Computed values

| Crystal | Theory | Calculated lowest direct bandgap [eV] | experiment |
|---|---|---|---|
| half-Heusler LiMgBi | revPBE | 0.449 | band gap = 0.4 eV (antifluorite type) |